{"formula": "bare InAs(110) facet", "case": "reaction N2H4 → NHNH2* + H* (dissociative adsorption), periodic surface cell, 1.57 nm²", "xc": "HSE06-D3(BJ)//r2SCAN+rVV10", "remark": "r2SCAN+rVV10 missed its lab check on barriers", "surface reaction barrier from the adsorbed reactant, E_act [eV]": 2.11, "saddle-point energy relative to the separated reactants [eV]": 0.86, "reverse activation energy [eV]": 0.20}
{"formula": "silicon (100) surface in the 2×1 reconstruction with one iodine atom at each end of every dimer", "case": "etch step (*Si)2(*SiI)SiI + H2O(g) → (*Si)2SiI(OH) + *SiHI (H2O breaking the Si-Si dimer bond), supercell cross-section 1.18 nm²", "xc": "RPBE//r2SCAN+rVV10", "remark": "r2SCAN+rVV10 missed its lab check on barriers; a higher saddle may lie on the way; a lower path may exist; includes the strain of a crowded layer", "E(TS) − E(adsorbed reactants) [eV]": 2.79, "relative TS energy (separated reactants = 0) [eV]": 2.81, "reverse activation energy [eV]": 1.32}
{"formula": "hydroxylated α-Al2O3(0001), with 15.3 bridging OH per nm²", "case": "reaction O-Zr(NEtMe)3* + H2O → O-Zr(NEtMe)2(OH)* + HNEtMe (co-reactant's ligand exchange; following O-H* + Zr(NEtMe)4 → O-Zr(NEtMe)3* + HNEtMe; the grafted Zr is bonded to one O and two OH of the surface), 1.37 nm² cell", "xc": "r2SCAN+rVV10", "remark": "this method missed its lab check on barriers; a lower path may exist; the saddle covers only part of the step", "E(TS) − E(adsorbed reactants) [eV]": 0.48, "relative energy of the TS (separated reactants = 0) [eV]": -0.21, "reverse energy barrier from the product state before desorption [eV]": 0.57}
{"formula": "Si0.5Ge0.5(100)-(2×1):H (one H per dimer atom)", "case": "etch step (*GeH)(*Si)2Si(OH) + H2O(g) + H2O(g) → (*Si)2Si(OH)2 + *GeH2 + H2O(g) (H2O breaking the Si-Ge dimer bond, with a second H2O as the proton's relay), silicon atom with starting bonds of 1.66 Å to oxygen, 2.35 and 2.36 Å to silicon and 2.47 Å to germanium, losing the 2.47 Å bond, 1.22 nm² simulation cell", "xc": "r2SCAN+rVV10", "remark": "this method missed its lab check on barriers; one random arrangement of the alloy; the saddle may be that of another motion", "E(TS) − E(adsorbed reactants) [eV]": 0.95, "relative TS energy (separated reactants = 0) [eV]": 0.03, "backward activation energy E_a,b (adsorbed products as reference) [eV]": 1.38}
{"formula": "α-SiO2 (cristobalite) (101) functionalized with 4.9 NH2 groups per nm²", "case": "etch step (*O)3SiF + HF(g) + HF(g) → (*O)2SiF2 + *OH + HF(g) (HF breaking the Si-O back bond, with a second HF as the proton's relay), supercell cross-section 1.63 nm²", "xc": "rev-vdW-DF2//r2SCAN+rVV10", "remark": "r2SCAN+rVV10 missed its lab check on barriers; the surface is metastable, as it has a lower form", "E(TS) − E(adsorbed reactants) [eV]": 1.33, "relative TS energy (separated reactants = 0) [eV]": 0.03, "backward activation energy E_a,b (adsorbed products as reference) [eV]": 0.28}
{"formula": "clean Ge(111)-2×2 adatom surface", "case": "reaction AsH2C(CH3)3(g) → AsHC(CH3)3* + H* (dissociative adsorption; AsHC(CH3)3 goes to the Ge rest atom and H to the Ge adatom) at an adatom and the nearest rest atom (bare Ge and bare Ge), periodic surface cell, 1.66 nm²", "xc": "r2SCAN+rVV10", "remark": "this method missed its lab check on barriers", "surface reaction barrier from the adsorbed reactant, E_act [eV]": 0.13, "saddle-point energy relative to the separated reactants [eV]": -0.41, "reverse activation energy [eV]": 0.84, "overall activation energy, largest rise from any state to a later one [eV]": 0.13}
{"formula": "hydroxylated ZrO2(-111) of the monoclinic phase, with 4.5 bridging OH groups per nm²", "case": "reaction O-H* + Si2Cl6 → O-Si(SiCl3)Cl2* + HCl (first ligand exchange; SiCl3 = trichlorosilyl), slab area 1.33 nm² per cell", "xc": "RPBE//r2SCAN+rVV10", "remark": "r2SCAN+rVV10 missed its lab check on barriers; a higher saddle may lie on the way; the saddle covers only part of the step", "E(TS) − E(adsorbed reactants) [eV]": 0.95, "relative energy of the TS (separated reactants = 0) [eV]": 0.69, "overall activation energy (maximum energy increase from any state to any later state, including desorption) [eV]": 0.95}
{"formula": "clean cobalt (0001) surface", "case": "reaction O2 → O* + O* (dissociative adsorption), periodic surface cell, 0.84 nm²", "xc": "r2SCAN+rVV10", "remark": "this method missed its lab check on barriers; no saddle was found; the barrier from the intact adsorbed state is unknown", "energy barrier measured from the start of the path [eV]": 0.00}
{"formula": "Cl/NH-terminated β-Si3N4(0001) (6.0 Cl/nm², 6.0 NH/nm²)", "case": "etch step (*N)2(*NH)SiCl + HF(g) + NH3(g) → (*N)2SiClF + *NH2 + NH3(g) (HF breaking the Si-N back bond (to *NH), with NH3 as the proton's relay), supercell cross-section 1.50 nm²", "xc": "rev-vdW-DF2//r2SCAN+rVV10", "remark": "r2SCAN+rVV10 missed its lab check on barriers; other bonds change too; the path runs on past a lower adduct; the saddle may be that of another motion", "E_TS − E_intermediate [eV]": 2.54, "relative TS energy (separated reactants = 0) [eV]": 1.08, "energy barrier for the reverse reaction, starting from an intermediate [eV]": 1.40, "overall activation energy (maximum energy rise from any state to any later state, desorption included) [eV]": 2.70}
{"formula": "fluorinated silicate glass (SiOF) containing 7 at.% F (Si36F8O68 cell)", "case": "reaction Si-F + H2S → Si-SH + HF of one molecule with one Si-F bond, via the lowest-energy TS located among the bonds studied", "xc": "r2SCAN+rVV10", "remark": "barely checked against measurements; the glass is a bond-switching model; probably about 0.2 eV too low, to judge by coupled cluster on molecules", "barrier height from the molecule's lowest-energy configuration adjacent to the bond [eV]": 1.86}
{"formula": "H-terminated InN(000-1)", "case": "reaction H* + H* → H2(g) (recombinative desorption) at two neighbouring top atoms (N-H and N-H), H on 3 of every 4 surface atoms, 1.30 nm² slab cell", "xc": "RPBE//r2SCAN+rVV10", "remark": "r2SCAN+rVV10 missed its lab check on barriers; a spin crossing wasn't calculated", "activation energy [eV]": 4.78}
{"formula": "bare GaAs(001)c(4×4)α slab", "case": "reaction H2S(g) → SH* + H* (dissociative adsorption; SH goes to the Ga atom and H to the As atom) at the two atoms of one dimer (bare Ga and bare As), central dimer of the block, 1.28 nm² surface cell", "xc": "HSE06-D3(BJ)//r2SCAN+rVV10", "remark": "r2SCAN+rVV10 missed its lab check on barriers", "surface reaction barrier from the adsorbed reactant, E_act [eV]": 0.79, "saddle-point energy relative to the separated reactants [eV]": 0.05, "reverse activation energy [eV]": 0.90}
{"formula": "hydroxylated bixbyite In2O3(111) with 3.4 bridging OH/nm²", "case": "reaction OH* + MeOH → OMe* + H2O (surface group's replacement), periodic surface cell, 1.78 nm²", "xc": "RPBE//r2SCAN+rVV10", "remark": "not checked against measurements; the barrier may be largely the molecule's release from another site", "surface reaction barrier from the adsorbed reactant, E_act [eV]": 0.60, "saddle-point energy relative to the separated reactants [eV]": 0.16, "activation energy of the reverse step, largest rise from a minimum to a saddle [eV]": 0.40, "overall activation energy, largest rise from any state to a later one, with desorption included [eV]": 0.61}
{"formula": "H-covered InP(001)-2×2", "case": "reaction Zn(CH3)2(g) + H* → ZnCH3* + CH4(g) (exchange with a surface group; the molecule's C atom bonds to the surface group's H atom, and the rest of the molecule stays on the surface) at a surface P atom, one H on each dimer, 1.39 nm² cell", "xc": "r2SCAN+rVV10", "remark": "not checked against measurements", "surface reaction barrier from the adsorbed reactant, E_act [eV]": 0.92, "saddle-point energy relative to the separated reactants [eV]": 0.28, "energy barrier of the reverse surface reaction, from adsorbed products [eV]": 1.61, "overall activation energy, largest rise from any state to a later one, with desorption included [eV]": 0.92}
{"formula": "LiF(100)", "case": "ligand transfer F* + B(NMe2)3 → NMe2* + BF(NMe2)2, which hands NMe2 to a top Li atom (originally bonded to 5 F), 1.18 nm² cell", "xc": "RPBE//r2SCAN+rVV10", "remark": "r2SCAN+rVV10 missed its lab check on barriers; a lower path may exist; a surface atom is also pulled from its site; the saddle may be that of another motion", "forward activation barrier starting from the adsorbed reactant [eV]": 2.94, "transition-state energy vs. reactants at infinite separation [eV]": 3.35, "transition-state energy relative to the adsorbed products [eV]": 0.29}
{"formula": "a-InGaZnO4", "case": "reaction Ga-O + NH3 → Ga-NH2 + H-O of one molecule with one Ga-O bond, at a representative 1.84 Å Ga–O bond, with the attacked Ga coordinated by 4 O, and the leaving O by 2 Ga and 1 Zn at 118° and 122° to that bond", "xc": "rev-vdW-DF2 on r2SCAN+rVV10 geometries", "remark": "barely checked against measurements; a learned potential made the glass; other bonds change too; probably about 0.2 eV too low, to judge by coupled cluster on molecules; the search is unsure in glasses with a metal; includes the molecule's move from another atom, where it may react more easily; the attacked bond doesn't fully break", "barrier height from the molecule's lowest-energy configuration adjacent to the bond [eV]": 1.71}
{"formula": "NiO (100) surface, no adsorbates", "case": "etch step CH3F(g) → CH3 (on 1 Ni) + F (on 1 Ni) (CH3F breaking its C-F bond), 1.38 nm^2 surface supercell", "xc": "HSE06-D3(BJ)//r2SCAN+rVV10", "remark": "not checked against measurements; no Hubbard U", "forward activation barrier starting from the adsorbed reactant [eV]": 2.91, "transition-state energy vs. reactants at infinite separation [eV]": 2.56, "reverse activation energy [eV]": 0.52, "overall energy barrier (largest energy rise from any state to any later state) [eV]": 2.91}
{"formula": "hydroxylated anatase TiO2(001), with 4.7 terminal OH per nm²", "case": "reaction O-H* + SiH2Cl2 → O-SiH2Cl* + HCl (first ligand exchange), 1.28 nm² cell", "xc": "r2SCAN+rVV10", "remark": "this method missed its lab check on barriers; a more strongly bound state lies off this path; other bonds change too; the saddle covers only part of the step", "surface reaction barrier from the adsorbed reactant, E_act [eV]": 0.44}
{"formula": "4H-SiC(000-1), with one H on each top C atom", "case": "etch step (*Si)3CH + Cl(g) → (*Si)3C• + HCl(g) (Cl• taking H), 0.98 nm² cell", "xc": "RPBE//r2SCAN+rVV10", "remark": "r2SCAN+rVV10 missed its lab check on barriers; no saddle was found; on the hexagonally stacked one of this polytype's two terraces; semilocal DFT tends to lower or remove radicals' barriers; the gas has taken charge in one state, which semilocal DFT tends to put too low", "forward activation barrier starting from the adsorbed reactant [eV]": 0.81}
{"formula": "amorphous Si:H at 10 at.% H concentration (cell composition H12Si108)", "case": "reaction Si-H + HCl → Si-Cl + H2 of one molecule with one Si-H bond, for a typical Si–H bond of 1.5 Å, d(Si–H) = 1.50 Å and d(Si–Si) = 2.33, 2.35, 2.48 Å at the attacked Si, departing H coordinated to 1 Si", "xc": "r2SCAN on r2SCAN+rVV10 geometries", "remark": "barely checked against measurements; a learned potential made the glass; probably about 0.2 eV too low, to judge by coupled cluster on molecules", "barrier height from the molecule's lowest-energy configuration adjacent to the bond [eV]": 0.30}
{"formula": "bare wz-ZnO(10-10) slab", "case": "etch step NF3(g) → F (on 1 Zn) + F (on 2 Zn) + NF (on 1 O), with the surface's Zn-O formed, and Zn-O parted (NF3 breaking its N-F bond), supercell cross-section 1.34 nm²", "xc": "r2SCAN+rVV10", "remark": "not checked against measurements; a lower path may exist", "E(TS) − E(adsorbed reactants) [eV]": 0.34, "relative TS energy (separated reactants = 0) [eV]": -0.08, "reverse activation energy [eV]": 2.89, "overall activation energy (maximum energy increase from any state to any subsequent state) [eV]": 0.34}
{"formula": "otherwise clean GaN(11-20) surface", "case": "reaction Cl* + H* → HCl(g) (recombinative desorption) at two bonded surface atoms (Ga-Cl and N-H), periodic surface cell, 1.14 nm²", "xc": "ωB97M-V//r2SCAN+rVV10", "remark": "r2SCAN+rVV10 missed its lab check on barriers; other bonds change too; the saddle covers only part of the step", "activation energy [eV]": 2.08, "reverse reaction barrier measured from an intermediate [eV]": 2.08, "overall activation energy, largest rise from any state to a later one, with desorption included [eV]": 2.45}
{"formula": "otherwise H-covered Ge(110)", "case": "reaction Cl* + H* → HCl(g) (recombinative desorption) at two top atoms that face each other across a trough (Ge-Cl and Sn-H), 1.36 nm² cell", "xc": "r2SCAN+rVV10", "remark": "this method missed its lab check on barriers; no saddle was found", "activation energy [eV]": 2.06}
{"formula": "α-AlF3(01-12) + 1 AlF3", "case": "ligand transfer F* + Zn(CH3)2 → CH3* + ZnF(CH3), which hands CH3 to the added Al atom (originally bonded to 5 F), 1.92 nm^2 surface supercell", "xc": "ωB97M-V//r2SCAN+rVV10", "remark": "r2SCAN+rVV10 missed its lab check on barriers", "forward activation barrier starting from the adsorbed reactant [eV]": 1.38, "transition-state energy vs. reactants at infinite separation [eV]": 0.42, "transition-state energy relative to the adsorbed products [eV]": 1.30}
{"formula": "a-WO3", "case": "reaction W-O + NH3 → W-NH2 + H-O of one molecule with one W-O bond, via the lowest-energy TS located among the bonds studied", "xc": "r2SCAN+rVV10", "remark": "barely checked against measurements; a learned potential made the glass; its cells are open ones, with large voids; probably about 0.2 eV too low, to judge by coupled cluster on molecules; the search is unsure in glasses with a metal", "barrier height from the molecule's lowest-energy configuration adjacent to the bond [eV]": 1.15}
{"formula": "ZnF2(110) with one added ZnF2 unit", "case": "ligand transfer F* + Sn(acac)2 → acac* + SnF(acac), which hands acac to the added Zn atom (originally bonded to 5 F), 1.65 nm^2 surface supercell", "xc": "RPBE//r2SCAN+rVV10", "remark": "r2SCAN+rVV10 missed its lab check on barriers; a higher saddle may lie on the way; a lower path may exist; the saddle covers only a later part of the step", "barrier height above an intermediate [eV]": 0.35, "transition-state energy vs. reactants at infinite separation [eV]": 0.03}
{"formula": "otherwise clean AlN(10-10) surface", "case": "reaction SiH4(g) + NH2* → NH(SiH3)* + H2(g) (exchange with a surface group; the two bonds swap partners) at a surface Al atom, H* on an N next to the site, 1.23 nm² cell", "xc": "rev-vdW-DF2//r2SCAN+rVV10", "remark": "not checked against measurements; other bonds change too", "surface reaction barrier from the adsorbed reactant, E_act [eV]": 1.57, "saddle-point energy relative to the separated reactants [eV]": 1.01, "energy barrier of the reverse surface reaction, from adsorbed products [eV]": 2.03}
{"formula": "clean GaSb(110)", "case": "reaction SiH4(g) → SiH3* + H* (dissociative adsorption; SiH3 goes to the Ga atom and H to the Sb atom) at two bonded surface atoms (bare Ga and bare Sb), 1.58 nm² cell", "xc": "HSE06-D3(BJ)//r2SCAN+rVV10", "remark": "r2SCAN+rVV10 missed its lab check on barriers", "surface reaction barrier from the adsorbed reactant, E_act [eV]": 1.19, "saddle-point energy relative to the separated reactants [eV]": 0.73, "reverse activation energy [eV]": 0.69, "overall activation energy, largest rise from any state to a later one [eV]": 1.19}
{"formula": "hydroxylated HfO2(001) of the monoclinic phase, with 7.6 bridging OH groups per nm²", "case": "reaction O-H* + O-SiH3* → (O)2SiH2* + H2 (later ligand exchange; following O-H* + SiH3(NiPr2) → O-SiH3* + HNiPr2; the grafted Si is bonded to one O of the surface), slab area 1.06 nm² per cell", "xc": "rev-vdW-DF2//r2SCAN+rVV10", "remark": "r2SCAN+rVV10 missed its lab check on barriers; may be largely strain", "activation energy [eV]": 0.81, "reverse energy barrier from the product state before desorption [eV]": 0.69}